DFT results

r2SCAN meta-GGA run on C1 Hf2 S1 (No. 160), N at the S position (N_S), with 11.1% nitrogen finished: density of states within about 0.4 eV of the Fermi level = 0.142 states/eV per atom
TASK run on Fe3O4 (Fd-3m), Zr substituting for Fe (4-fold site), 16.7% Zr finished: density of states within about 0.4 eV of the Fermi level = 0.495 states/eV per atom, spin polarisation near the Fermi level = -100 %, net spin moment of the cell = 22 μB, largest spin moment on one atom = 3.994 μB
r2SCAN+SOC run on As1 In4 N2 Sb1 (No. 25), Te at the As position (Te_As), site fraction 1/4 finished: density of states within about 0.4 eV of the Fermi level = 0.212 states/eV per atom
r2SCAN meta-GGA run on Al3 Ru2 Zn1 (No. 123), Li at the Zn position (Li_Zn), site fraction 1/4 (remark: doubtful) finished: density of states within about 0.4 eV of the Fermi level = 0.309 states/eV per atom
DFT-LDA run on MgAl3Sc2Cd2 (Immm) finished: density of states within about 0.4 eV of the Fermi level = 0.493 states/eV per atom
HSE06 hybrid DFT run on AlB2-type scandium diboride, Mg at the Sc position (Mg_Sc), site fraction 1/8 finished: density of states within about 0.4 eV of the Fermi level = 0.213 states/eV per atom
r2SCAN meta-GGA run on Zr6InAl (Pm-3) finished: density of states within about 0.4 eV of the Fermi level = 1.070 states/eV per atom
r2SCAN meta-GGA run on Ba2AgZn3In4 (C222), Cd substituting for In (site 2 of 3), 1 in 12 finished: density of states within about 0.4 eV of the Fermi level = 0.505 states/eV per atom
r2SCAN meta-GGA run on Al1 Cu1 Ga1 Ta1 (No. 47) finished: density of states within about 0.4 eV of the Fermi level = 0.237 states/eV per atom
optB88-vdW run on Ag1 Ca1 La1 Si3 (No. 69), Ga at the Si position (Ga_Si) (site 1 of 2), site fraction 1/12 finished: density of states within about 0.4 eV of the Fermi level = 0.349 states/eV per atom
r2SCAN-L run on P1 Pt3 Y1 (No. 107), neutral Pt-site vacancy (V_Pt) (12-fold site), simulation box of 25 atoms finished: density of states within about 0.4 eV of the Fermi level = 0.484 states/eV per atom
vdW-DF2 run on C5 Nb1 Si2 Ti2 (No. 156), neutral C on the Si site (C_Si) (site 1 of 2), simulation box of 30 atoms finished: density of states within about 0.4 eV of the Fermi level = 0.295 states/eV per atom
r2SCAN meta-GGA run on C6 Nb3 Si2 W1 (No. 156), Sn at the Si position (Sn_Si) (site 1 of 2), site fraction 1/6 finished: density of states within about 0.4 eV of the Fermi level = 0.390 states/eV per atom
DFT (PBEsol) run on Ti2CF2, neutral C vacancy in a sheet, 45-atom cell finished: density of states within about 0.4 eV of the Fermi level = 0.407 states/eV per atom
DFT (PBEsol) run on Pb1 Te3 (No. 129), Cl at the Te position (Cl_Te) (next to 6 Te), site fraction 1/24 finished: density of states within about 0.4 eV of the Fermi level = 0.438 states/eV per atom
optB88-vdW run on La1 N1 Ni1 (No. 131), Pd at the Ni position (Pd_Ni), with 12.5% palladium finished: density of states within about 0.4 eV of the Fermi level = 0.529 states/eV per atom
optB88-vdW run on Hf3 Se1 (No. 63) finished: density of states within about 0.4 eV of the Fermi level = 0.655 states/eV per atom
vdW-DF2 run on BaAl2Sn2 (I4/mmm), neutral Ba vacancy, 25-atom cell finished: density of states within about 0.4 eV of the Fermi level = 0.412 states/eV per atom
DFT (PBEsol) run on Ni3 Si4 Ti2 (No. 164), Ta at the Ti position (Ta_Ti), site fraction 1/8 finished: density of states within about 0.4 eV of the Fermi level = 0.419 states/eV per atom
DFT (PBEsol) run on Ba2 Ga3 Sn1 (No. 25), Zn at the Sn position (Zn_Sn), site fraction 1/4 finished: density of states within about 0.4 eV of the Fermi level = 0.580 states/eV per atom
r2SCAN meta-GGA run on D019 WCo3 (No. 194), Zn at the W position (Zn_W), with 16.7% zinc finished: density of states within about 0.4 eV of the Fermi level = 0.774 states/eV per atom, spin polarisation near the Fermi level = -36.32 %, net spin moment of the cell = 10.21 μB, largest spin moment on one atom = 0.919 μB
r2SCAN+rVV10 run on Mn2CoGa (F-43m), Pd substituting for Co, 1 in 8 finished: density of states within about 0.4 eV of the Fermi level = 0.344 states/eV per atom, spin polarisation near the Fermi level = 15.32 %, net spin moment of the cell = 65.01 μB, largest spin moment on one atom = 3.753 μB
r2SCAN+rVV10 run on La2 Ni3 P4 (No. 115), neutral Ni-site vacancy (V_Ni) (site 2 of 3), simulation box of 36 atoms finished: density of states within about 0.4 eV of the Fermi level = 0.400 states/eV per atom
HSE12 run on Pd3In (Pm-3m), Sb substituting for In, 1 in 8 finished: density of states within about 0.4 eV of the Fermi level = 0.384 states/eV per atom